DFT results

the aqueous cleavage of the Si-O bond of Si(OSi(OH)3)F2-OSi(OH)3 (a cluster model of SiO2) by OH⁻, 3 further explicit waters, etchant at 1 mol/L, associative path
functional: r2SCAN-D4/SMD//B3LYP-D4
remark: this method missed its lab check
ΔG‡ at 25 °C (maximum rise in G from the reactants or any prior minimum): 47.0 kJ mol⁻¹
log10 of the reaction rate per bond in 1/s from the Eyring equation at 25 °C with 1 M etchant: 4.6